{"compound": "Rh_Si defect 3.3 Å beneath the Ni/Si-terminated (010) surface of NiSi", "system": "indexed with b < a < c", "method": "rev-vdW-DF2", "remark": "this method missed its lab check on pure metals", "formation energy of substitutional Rh on the Si site (referenced to the elemental solids) [eV]": 1.12, "solute segregation energy (zero at the corresponding site 5.0 Å deep, negative where this site is more stable) [eV]": -0.80}
{"compound": "α-cristobalite SiO2(101) with 2.4 OSiMe3 and 2.4 OH per nm²", "system": "N atom (in a molecule with no bond to the surface; bonded to 2 C and W; one of 2 alike) of intact adsorbed W(NtBu)2(NMe2)2, coverage 0.61 per nm²", "method": "HSE06 ΔSCF on r2SCAN+rVV10 geometries", "remark": "its lab check passed, but had no case like this; one of several forms of this termination", "EB(N 1s) (adsorbate-free surface E_vac = 0, calibrated to one experimental line) [eV]": 402.49}
{"compound": "tetragonal strontium titanium oxide", "system": "Pt on the Ti site, charge -1, spin 1/2, about C1 symmetry, nucleus: Ti with 6 O at 1.79 to 2.03 Å, 3.93 Å from the atom with the most spin", "method": "r2SCAN on HSE06 geometries", "remark": "hardly checked against measurements for such a metal; some of the distortion may be the host's own; in a test radical the isotropic part was over 25% off the all-electron value", "⁴⁷Ti isotropic hyperfine coupling constant [MHz]": -10.3, "axial component of the ⁴⁷Ti hyperfine tensor, (A∥ − a_iso)/2 [MHz]": -1.90}
{"compound": "amorphous In-Ga-Zn oxide (In:Ga:Zn = 1:1:4)", "system": "H atom (neighbours Zn at 1.64 Å (which has 2 O), Zn at 1.71 Å (4 O); nearest O at 2.57 and 2.82 Å) at an O vacancy with one H 2.9 Å away (charge -1; as H on metal; the missing O was bonded to 4 Zn; the metals nearest to the vacant site are Zn at 1.1 Å, Zn at 1.6 Å, Zn at 2.2 Å, Zn at 3.2 Å and Zn at 3.3 Å)", "method": "DFT-r2SCAN", "remark": "such values missed their lab check, which had only other elements; a learned potential made the glass; metals trap two of the electrons, and in HSE06 such forms are almost never as stable as charge +1; includes a lasting rearrangement of the glass", "NQCC C_Q for ²H [MHz]": 0.066, "ηQ": 0.39}
{"compound": "SiO₂/Si₃N₄ interface", "system": "Si atom (bonded to 1 O at 1.65 Å, 2 N at 1.72 to 1.73 Å and 1 Si at 2.30 Å; 1.4 Å from the defect's centre; 1.2 Å into the amorphous Si3N4 from the interface) at an O vacancy (charge 0; 0.2 Å into the amorphous SiO2 from the interface) in a stack", "method": "HSE06 ΔSCF", "remark": "atoms' shifts narrowly missed their lab check; one small model of the interface; the frozen core made Si's shifts 12% too large in test molecules", "Si 2p core-level shift with respect to the mean binding energy in the interior of a-Si₃N₄ without the defect [eV]": -0.36}
{"compound": "monolayer boron phosphide on a polar monolayer of CuInP2Se6", "system": "2×2 on 1×1 cells, the polar layer strained to fit, as the polar layer's dipole switches from away from boron phosphide to toward it", "method": "optB86b-vdW", "remark": "not checked against measurements; sensitive to the choice of valence shells", "change in total energy per unit area [meV/Å^2]": -1.40}
{"compound": "gaseous Ti(NHMe)(NMe2)3", "system": "name: tris(dimethylamido)(methylamido)titanium", "method": "PBE0-D3(BJ)//ωB97X-D3(BJ)", "remark": "not checked against measurements", "vertical ionization potential [eV]": 7.19, "adiabatic ionization potential [eV]": 6.65, "adiabatic electron affinity (EA_a) [eV]": 0.31, "VDE (anion) [eV]": 0.82}
{"compound": "initially bare cubic TaN(100), then modified (N replaced by 3 Cl: 5.2 per nm²)", "system": "recoil ejection of Cl from the surface, kick along the outward normal to the Cl atom, which has 4 Cl-Ta bonds to the surface and is outermost, 0.77 nm² cell at 0 K", "method": "DFT-r2SCAN", "remark": "not checked against measurements", "vertical dissociation energy for removing a neutral chlorine atom at fixed geometry [eV]": 4.78}
{"compound": "Co at the Σ19 (331)[1-10] symmetric tilt grain boundary in fcc Cu", "system": "substituting for Cu, 3.59 solute atoms per nm²", "method": "LDA + Landauer transport", "remark": "the same calculation in r2SCAN missed its lab check on pure metals' clean boundaries; the solute hardly binds there; the solute's site lies off the boundary plane; what a magnetic solute adds depends strongly on the functional; may not be converged", "segregation-induced change in GB specific resistance [fΩ m²]": 0.154, "specific resistance (resistance × area) [fΩ m²]": 0.400, "mean reflection coefficient for electrons [%]": 31.7, "Landauer conductance divided by cross-sectional area [×10¹⁵ S/m²]": 0.7914}
{"compound": "a-SiO₂ with OH:Si = 1:6 (Si₃₆O₇₅H₆ cell)", "system": "reaction Si-O + H2S → Si-SH + H-O of one molecule with one Si-O bond, clean site, no molecule yet, reactive Si–O bond of 1.61 Å, one chosen for a low product, attacked Si bound to 4 O, leaving O bound to 2 Si, angle 141° to the bond", "method": "r2SCAN+rVV10", "remark": "the glass is a bond-switching model", "Bader charge on Si at the site of attack [e]": 3.27, "q_Bader(leaving O) [e]": -1.64}
{"compound": "uncovered (111) face of aluminum", "system": "Pt atom (in C8H13Pt; bonded to 7 C, and to Al of the surface) of the adsorbed product of the step Pt(MeCp)Me3 → Pt(MeCp)Me2* + Me*, surface concentration Γ = 0.91 nm⁻²", "method": "r2SCAN+rVV10", "remark": "the product may have lower forms", "minimum Pt–C bond length [Å]": 2.06, "max. Pt-C bond distance [Å]": 2.44, "adsorbate–surface Pt–Al bond length [Å]": 2.44, "height relative to the topmost heavy atom of the surface before adsorption [Å]": 3.1}
{"compound": "Ge-O bond-breaking step in the wet etch of GeF₃-OSi(OH)₃ (cluster model of Ge silicate) by aqueous H₂O₂ (O-O bond retained)", "system": "with 3 extra explicit water molecules and 1 M etchant, via an associative route other than the lowest route identified", "method": "ωB97M-V/SMD//B3LYP-D4", "remark": "this method missed its lab check; rough, as a constrained structure stands in for a saddle", "Gibbs free energy barrier at 25 °C (largest rise from the reactants or any preceding minimum) [kJ/mol]": 46.8}
{"compound": "clean TiN(100)", "system": "C atom (in C2H5; bonded to 2 H and C, and to Ti of the surface) of the adsorbed product of the step AlEt3 → AlEt2* + Et*, surface concentration Γ = 0.86 nm⁻²", "method": "r2SCAN+rVV10", "remark": "the product may have lower forms", "interatomic distance between bonded C and H atoms [Å]": 1.10, "d_C-C [Å]": 1.52, "adsorbate–surface C–Ti bond length [Å]": 2.17, "height relative to the topmost heavy atom of the surface before adsorption [Å]": 2.3}
{"compound": "ordered Hf₀.₅Zr₀.₅O₂", "space_group": "Pc", "system": "Au on the Hf site, overall spin moment 0 μB when the defect charge is -1, 1 μB when it is -2", "method": "DFT-r2SCAN", "remark": "the host also self-traps holes; such values missed their lab check", "full width at half maximum of the emission band at 0 K for hole capture at charge -2 [eV]": 0.54}
{"compound": "Ru substituting for W at the coincidence interface of tetragonal WSi2(110) with Ta-terminated WC-type TaN(0001)", "system": "one solute atom per 0.71 nm², matched at 4:9 surface cells, rotated by 0.2°, TaN strained by 3.1% and 2.3%", "method": "DFT-PBEsol", "remark": "not checked against measurements; an idealized interface, with no sites tried inside the TaN", "impurity segregation energy at the most favourable site with respect to a substitutional lattice site in bulk WSi₂ (negative = exothermic) [eV]": -1.60}
{"compound": "boron diffusion along the CSL heterointerface of Rh(111) and O-terminated low-quartz SiO₂(0001)", "system": "13:4 supercell match, relative rotation 13.9°, with the strain (-1.5% and -1.5%) applied to SiO₂", "method": "RPBE", "remark": "the same calculation in r2SCAN missed its lab check; an idealized interface; metastable, as the host can rebuild around the defect; a path might leave an antisite behind; some host atoms leave their sites in the lowest form", "Q ∥ [1̄01] (incl. any defect formation) [eV]": 2.41, "Q ∥ [12̄1] (incl. any defect formation) [eV]": 2.41, "activation energy in the easiest direction minus the bulk value [eV]": 0.37, "activation energy in the easiest direction minus the bulk value, plus the segregation energy [eV]": -2.72}
{"compound": "hydroxyl-terminated bixbyite Y₂O₃(111) with 3.1 bridging OH groups per square nanometer", "system": "O atom (in C2H3O2; bonded to C, and to Y of the surface) of reacted acetic acid (split into C2H3O2 (on Y) and H (on O)), surface concentration Γ = 0.52 nm⁻²", "method": "HSE06 ΔSCF on r2SCAN+rVV10 geometries", "remark": "not checked against measurements; other products may be lower", "O 1s binding energy shift relative to O bonded to C in gas-phase AcOH [eV]": -2.18}
{"compound": "single Fe atom adsorbed on monolayer WS₂", "method": "r2SCAN+rVV10", "minimum adatom–S distance in the ground-state adsorption geometry [Å]": 2.14, "height above the topmost atom of the clean surface at the most stable adsorption site [Å]": 1.01, "q_Bader at the most stable adsorption site [e]": 0.66, "magnitude of the Hirshfeld atomic spin population N↑ − N↓ of the adatom at the minimum-energy site [Bohr magnetons]": 2.27}
{"compound": "amorphous In-Ga-Zn oxide (In:Ga:Zn = 1:4:1)", "system": "nearest metal to an H on metal at interstitial H (charge -1)", "method": "HSE06 on r2SCAN geometries", "remark": "such values missed their lab check; a learned potential made the glass; some sites include a lasting rearrangement of the glass; most sites probably have a lower form", "site-averaged magnitude of the ⁶⁷Zn NMR quadrupolar coupling C_Q (5 such Zn sites) [MHz]": 24.8, "lowest absolute value of C_Q(⁶⁷Zn) across 5 Zn-occupied sites [MHz]": 15.5, "⁶⁷Zn NMR quadrupolar coupling magnitude abs(C_Q), highest of 5 Zn sites [MHz]": 30.4, "variability (1 SD) in the magnitude of the ⁶⁷Zn QCC (C_Q) across 5 Zn-occupied sites [MHz]": 5.8, "absolute ⁷¹Ga C_Q (mean of 21 sites where that metal is Ga) [MHz]": 19.7, "⁷¹Ga QCC magnitude (C_Q), min. of 21 sites where the metal is Ga [MHz]": 5.8}
{"compound": "β-silicon nitride", "space_group": "P6₃/m", "system": "interstitial Rh, charge -2, spin 1/2, about C3h symmetry, nucleus: N with 3 Si at 1.71 to 1.77 Å, 2.96 Å from the atom with the most spin, mean of 6 alike", "method": "DFT-HSE06", "remark": "this charge is never the stable one", "isotropic hyperfine parameter A_iso of ¹⁴N [MHz]": 11.9, "nitrogen-14 anisotropic hyperfine parameter (A∥ − a)/2 [MHz]": 1.50, "CQ(¹⁴N) [MHz]": -2.22, "quadrupolar asymmetry parameter ηQ": 0.05, "integrated spin magnetization in the atom's Voronoi volume [electrons]": 0.039, "PAW-sphere s spin population of the atom [electrons]": 0.004}
{"compound": "orthorhombic titanium disilicide", "space_group": "Cmcm", "system": "one Ar atom captured by the Ti monovacancy", "method": "DFT-r2SCAN", "remark": "not checked against measurements; the lowest interstitial has a host atom off its site, which may take a high barrier to reach; the small cell strains the interstitial, raising its energy", "log₁₀(N_vac/N_host) for a trapped Ar fraction of 0.5 at T = 100 °C": -56.2, "log₁₀(N_vac/N_host) for a trapped Ar fraction of 0.5 at T = 400 °C": -31.1, "log₁₀(N_vac/N_host) for a trapped Ar fraction of 0.5 at T = 800 °C": -19.5}
{"compound": "bare InP(110)", "system": "In atom (in C2H6In; bonded to 2 C, and to 2 P of the surface) of the adsorbed product of the step InMe3 → InMe2* + Me*, coverage 0.68 per nm²", "method": "HSE06 ΔSCF on r2SCAN+rVV10 geometries", "remark": "its lab check passed, but had no case like this; the product may have lower forms", "In 3d5/2 relative binding energy (substrate line set to zero) [eV]": 0.15}
{"compound": "the reaction Si3H8* → SiH3SiH2* + SiH3* on Si-terminated MnP-type RhSi(011) (axes b < a < c) precovered with 4.4 PF3 per nm²", "system": "1.58 nm² cell", "method": "rev-vdW-DF2", "remark": "this method missed its lab check on clean surfaces' barriers; an adsorbed state may be short-lived; only an estimate, as no saddle converged", "Ea,rev (from separately adsorbed products) [eV]": 1.12}
{"compound": "tetragonal iridium dioxide", "space_group": "P4₂/mnm", "system": "interstitial N, most stable, N replaces an O atom and kicks it out, 1 O around N, host O displaced off lattice sites, μ_N from NH₃ decomposing to give off H₂", "method": "PBEsol on rescaled r2SCAN geometries", "remark": "not checked against measurements", "energy of solution ΔE_sol (ZPE not included) [eV]": 4.88, "E_sol incl. r2SCAN ZPE [eV]": 4.51}
{"compound": "amorphous In-Ga oxide (In:Ga = 1:5)", "system": "O atom (bonded to 2 In and 1 Ga; 3.84 Å from the defect) at interstitial H (charge -1; as H on metal; nearest metals In at 1.8 Å, Ga at 2.5 Å, Ga at 2.7 Å, Ga at 2.9 Å and Ga at 3.0 Å)", "method": "HSE06 on r2SCAN geometries", "remark": "such values missed their lab check; a learned potential made the glass; usually not the lowest form at this charge", "electric quadrupole coupling constant C_Q of the O-17 nucleus [MHz]": 5.46}
{"compound": "α-Al₂O₃(0001) (hydroxylated, bridging OH: 15.3 nm⁻²)", "system": "band of the C-C stretch of CH3 bonded to C (mixed with the C-C stretch of C bonded to three C and Ru; skeletal bend at Ru bonded to six C and O; the lower in wavenumber of 2 such; one mode per cell) at the reacting site after the step Ru(dmbd)(CO)3 → Ru(dmbd)(CO)2* + CO (dmbd = 2,3-dimethylbutadiene), 1.4 nm² surface cell", "method": "r2SCAN+rVV10", "remark": "such values missed their lab check in r2SCAN+rVV10; the product may have lower forms", "harmonic vibrational wavenumber ν̃ [1/cm]": 739, "harmonic wavenumber with deuterium substituted for hydrogen [1/cm]": 656}
{"compound": "aluminum and hydrogen co-doped monoclinic Hf₀.₅Zr₀.₅O₂ (P21/c) with cation-site and anion-site dopant fractions of 6.25% and 3.12% respectively", "system": "zero stress, one Hf₁₅Zr₁₅Al₂O₆₂H₂ special quasirandom structure (SQS)", "method": "DFT-PBEsol", "remark": "not checked against measurements", "ε∞ (mean)": 5.06}
{"compound": "gaseous BCl2(iPr-amd)", "system": "name: dichloro(N,N'-diisopropylacetamidinato)borane", "method": "binary-encounter-Bethe (BEB) theory on G0W0 levels//ωB97X-D3(BJ)", "remark": "this method missed its lab check", "total electron-impact ionization cross section at the peak [Å²]": 35.5}
{"compound": "3C-SiC", "space_group": "F-43m", "system": "Cu on Si's site, 3C polytype, charge -1, spin 1, about C3v symmetry, nucleus: Si with 4 C at 1.84 to 1.90 Å, 3.13 Å from the atom with the most spin, mean of 3 alike", "method": "DFT-HSE06", "integrated spin magnetization in the atom's Voronoi volume [electrons]": 0.001, "PAW-sphere s spin population of the atom [electrons]": -0.002, "spin-up minus spin-down p occupation in the atom's PAW sphere [electrons]": -0.005, "d-projected spin magnetization within the atom's PAW sphere [electrons]": 0.005}
{"compound": "monoclinic ZrO2", "space_group": "P21/c", "system": "Ag on Zr's site, charge +2, spin 1/2, about C1 symmetry, nucleus: O with 3 Zr at 2.17 to 2.24 Å, with the most spin", "method": "DFT-HSE06", "remark": "a lower, rearranged state exists", "a_iso(¹⁷O) [MHz]": -48.4, "anisotropic ¹⁷O hyperfine coupling constant b (A∥ = a + 2b) [MHz]": -122, "¹⁷O CQ [MHz]": -13.4, "quadrupolar asymmetry parameter ηQ": 0.05, "integrated spin magnetization in the atom's Voronoi volume [electrons]": 0.802, "PAW-sphere s spin population of the atom [electrons]": 0.012}
{"compound": "monoclinic hafnium dioxide", "system": "pair made of Nb on the Hf site and interstitial O, charge 0, spin 1/2, about C1 symmetry, nucleus: Hf with 8 O at 2.06 to 2.34 Å, 2.11 Å from the atom with the most spin", "method": "PBEsol on HSE06 geometries", "remark": "this charge is never the stable one", "integrated spin magnetization in the atom's Voronoi volume [electrons]": -0.011}
{"compound": "Ni-for-Ti substitutional defect at the coincidence heterointerface between C54 TiSi₂(001) and two stacked graphene sheets", "system": "area per solute 0.59 nm², surface cells matched 1:4, θ = 0.1°, ε_graphene = -2.8% and -3.4%, a < b < c convention", "method": "RPBE+D4", "remark": "the same calculation in r2SCAN missed its lab check; an idealized interface, with no sites tried inside the graphene; its dispersion energy is unsure; its electronic state is unsure; the fracture surfaces are metastable", "Rice-Wang ΔW_sep per solute, solute retained on the cleaved TiSi₂ surface (< 0 embrittling) [eV]": -0.39}